Simulation summary

Q: What does transition-state theory on rev-vdW-DF2//r2SCAN+rVV10 give for acetic acid adsorbed on clean Mo(110) (1.12 nm² slab cell, gas phase at 10 Pa) (remark: this method missed its lab check on desorption; the adsorbed molecule has a nearly broken bond)?
A: The log10 θeq of the intact molecule at 250 °C, neglecting reactions is 0.0.

Task: estimate the r2SCAN+rVV10 result for antipolar orthorhombic Pbca ZrO2 with a silicon cation fraction of 6.25% (unstressed, disorder represented by a single Zr30Si2O64 quasirandom cell).
Answer: effective coordination number around Si 4.7, average bond distance of Si to its bonded neighbors 1.761 Å, effective coordination number around Zr 6.7, average bond distance of Zr to its bonded neighbors 2.145 Å, effective coordination number around O 3.2 and average bond distance of O to its bonded neighbors 2.097 Å